Simulation summary

Compound, Case, Functional, Remark, Initial-state O 1s core-level binding energy shift relative to the O average in the defect-free film [eV], Initial-state O 1s core-level binding energy shift relative to the same atom in the defect-free structure [eV]
InGaZnO4 with an amorphous structure, "O atom (bonded to 1 In and 2 Ga; 3.33 Å from the defect) at interstitial H (charge -1; as a hydroxyl; nearest metals Zn at 2.4 Å, Ga at 2.4 Å, Zn at 2.7 Å, In at 3.1 Å and In at 3.3 Å)", DFT (r2SCAN), "not checked against measurements; a learned potential made the glass; metals trap two of the electrons, and in HSE06 such forms are almost never as stable as charge +1; includes a lasting rearrangement of the glass; without the cell's charged background, about 0.2 eV higher per unit of positive charge; with the core hole its sign may differ", -0.31, 0.01